Calculated properties

DFT (PBEsol) predicts that the (010) surface of orthorhombic CoTe2 in Pnnm (6.3 Å film) (remark: doubtful: it includes the strain energy of another functional's geometry) has a surface formation energy of 0.7 J/m^2.
PET-OMat-S (machine-learned potential) gives the (11-20) surface of Co2Ni3Cu2 in R3m (5.0 Å film) a surface formation energy of 2.2 J/m^2.
DFT (PBEsol) predicts that a vacancy-ordered double perovskite cesium tin(IV) bromide(111) slab in Fm-3m (18.7 Å film) has a surface formation energy of 0.1 J/m^2.
DFT (PBEsol) predicts that a WAl12(001) slab in Im-3 (7.6 Å film) (remark: doubtful: it includes the strain energy of another functional's geometry) has a surface formation energy of 1.4 J/m^2.